DFT results

NiGe2 (space group Cmce) / SCAN / D(E) averaged from about 0.4 eV below to about 0.4 eV above EF: 0.357 states/eV per atom
TaW3S7Se (space group P3m1) / r2SCAN+D3(BJ) / D(E) averaged from about 0.4 eV below to about 0.4 eV above EF: 0.185 states/eV per atom
AgTiSnS4 (space group Imma), -1% uniaxial strain along [001] / DFT (LDA) / D(E) averaged from about 0.4 eV below to about 0.4 eV above EF: 0.330 states/eV per atom
MoZr5N5 (space group C2/m) / DFT (LDA) / D(E) averaged from about 0.4 eV below to about 0.4 eV above EF: 0.512 states/eV per atom